Calculated properties

DFT (PBE) gives orthorhombic Zr2PbBaO6 (Pmm2, no. 25) (sheared by +2.25% between the [001] and [100] axes) a mean nearest-neighbor separation of 2.185 Å, a minimum distance from Pb to its nearest neighbors of 2.459 Å and a maximum first-shell bond length around lead of 2.653 Å.
PBE+D3(BJ) gives hexagonal GaInSSe (P-6m2, no. 187) (biaxially strained by +2% in the (0001) plane, cell otherwise fixed) a mean nearest-neighbor separation of 2.531 Å, a minimum distance from In to its nearest neighbors of 2.629 Å and a maximum first-shell bond length around indium of 2.789 Å.
DFT (PBE) gives rhombohedral Pb2SSe (R-3m, no. 166) (biaxially strained by +3% in the (11-20) plane, cell otherwise fixed) a mean nearest-neighbor separation of 3.081 Å, a minimum distance from Pb to its nearest neighbors of 3.059 Å and a maximum first-shell bond length around lead of 3.177 Å.
DFT (PBE) predicts that SrCu2P2O6 (I4/mcm) (on the lattice of SrCu2B2O6) has a mean nearest-neighbor separation of 1.694 Å and a ⟨d⟩ from the P site to its 3 NNs of 1.539 Å.
DFT (PBEsol) predicts that trigonal NiAg (P3m1, no. 156) (constrained to the AgCu lattice) has a mean nearest-neighbor separation of 2.558 Å and a ⟨d⟩ from the Ni site to its 12 NNs of 2.650 Å.
r2SCAN meta-GGA predicts that trigonal Zr3HfCN3 (P3m1, no. 156) (sheared by +2.25% between the [1-100] and [0001] axes) has a mean nearest-neighbor separation of 2.263 Å, a minimum distance from Zr to its nearest neighbors of 2.268 Å and a maximum first-shell bond length around zirconium of 2.396 Å.
DFT (PBE) gives rhombohedral AlGa2ScO6 (R3, no. 146) (sheared by +3.6% between the [11-20] and [1-100] axes) a mean nearest-neighbor separation of 1.936 Å, a minimum distance from Sc to its nearest neighbors of 2.035 Å and a maximum first-shell bond length around scandium of 2.219 Å.
DFT (PBE) gives LiSiNO (Pca21) (-3.6% uniaxial strain along [010], other dimensions held) a mean nearest-neighbor separation of 1.710 Å, a minimum distance from N to its nearest neighbors of 1.760 Å and a maximum first-shell bond length around nitrogen of 1.772 Å.